DFT results

formula; symmetry; expt.; theory; bulk elastic modulus [GPa]
KTi2VSb5; Cmmm; -; r²SCAN+rVV10; 36
La2CeThN4; P2/m; -; r²SCAN; 139
Mn10Si9BN20; I-4, #82; -; r²SCAN; 198
Mn2O3; R-3, #148; Mn2O3 (phase not stated): bulk modulus 169.1 GPa; r²SCAN; 184